Simulation summary

r2SCAN + T-matrix and Boltzmann transport gives Cd on In's site in zinc-blende InAs (F-43m) (charge -1, no free-carrier scattering, 1e20 defects/cm³, 300 K, relaxation-time approximation) (remark: this method missed its lab check on dopants that give free carriers; the defect's scattering is probably a little low; the host's gap nearly or wholly closes in this functional) an upper cutoff frequency for 50% of the cumulative phonon thermal conductivity of 1.0 THz and a mean free path below which phonons carry 50% of the heat of 400 nm.
PBEsol ΔSCF on r2SCAN+rVV10 geometries predicts that a surface O atom (bonded to 4 La; 0.8 Å below the adsorbate-free surface's top heavy atom) beside reacted XeF2 (split into Xe (on La) and 2 × F (on La)) on bare (0001)-oriented slab of hexagonal La2O3 (coverage 0.83 per nm²) (remark: its lab check passed, but had no case like this; the substrate's O line converged slowly; other products may be lower; a little less sure, as it converged slowly) has a XPS chemical shift of O 1s from the substrate component of 0.13 eV.
PBE0-D3(BJ) on r2SCAN+rVV10 geometries gives the reaction Se-Se + H2S → Se-SH + H-Se of one molecule with one Se-Se bond in GeSe2 with an amorphous structure (at one 2.36 Å bond picked as typical, with the attacked Se bonded to 1 Ge and 1 Se, and the leaving Se to 1 Se and 1 Ge at an angle of 101° to the bond) (remark: a learned potential made the glass; the highest of 2 saddles; a higher saddle may lie on the way) a calculated E_LUMO − E_HOMO at Γ for the TS cell of 2.33 eV.
r2SCAN on HSE06 geometries predicts that an Y–Ta defect pair (YHf–TaHf) in hafnium zirconate (HfZrO4) (Pc) (polar orthorhombic phase, Hf and Zr in alternate (001) planes, charge +1, spin 1/2, about C1 symmetry, nucleus: Y with 7 O at 2.15 to 2.42 Å, part of the defect, 4.64 Å from the atom with the most spin) (remark: a lower, rearranged state exists) has a local spin population from Voronoi analysis of 0.003 electrons.
DFT (r2SCAN) gives an O atom (bonded to 3 Ga; 3.83 Å from the defect) at an O vacancy with two H 2.7 and 4.2 Å away (charge +2; as one H on metal and a hydroxyl; the missing O was bonded to 3 Ga; the metals nearest to the vacant site are Ga at 2.0 Å, Ga at 2.1 Å, Ga at 2.4 Å, Ga at 2.8 Å and Ga at 3.4 Å) in amorphous Ga-Zn oxide (Ga:Zn = 5:1) (remark: such values missed their lab check; a learned potential made the glass) a C_Q(¹⁷O) of 5.71 MHz and a quadrupolar asymmetry of 0.28.
DFT (r2SCAN) gives a Si dangling bond bonded to two C atoms and one N atom near the interface between nitrided SiO2 and 4H-SiC(11-20) (0.6 Å into the 4H-SiC from interface 1, total charge 0, reaction: Si-H + NH3 → Si-NH2 + H2) (remark: one path at one site in one model; the bonds that change differ from those named; not checked against measurements) a transition-state energy E_TS referenced to the isolated neutral passivated dangling bond and NH3(g) of 1.57 eV.
DD-PBE0 on HSE06 geometries gives an O–O defect pair (ON–ON) in wurtzite aluminium nitride (charge +1, spin 1/2, about Cs symmetry, nucleus: Al with 3 N at 1.88 to 1.91 Å and 1 O at 1.98 Å, 2.96 Å from the atom with the most spin, mean of 2 alike) (remark: this charge is never the stable one; the isotropic part lacks core polarization) a ²⁷Al Fermi contact coupling A_iso of 32.6 MHz and a ²⁷Al anisotropic hyperfine constant b (A∥ = a + 2b) of 7.71 MHz.
r2SCAN-D4/SMD//B3LYP-D4 gives the reaction of H2O2 with Al(OH)2(AsH2)(H2O) in water to give H2O and Al(OH)2(OAsH2)(H2O) (undissociated molecules at 1 mol/L in pure water, no explicit solvent) (remark: checked against only a few measurements) a ΔG of reaction (25 °C) of -382.8 kJ/mol.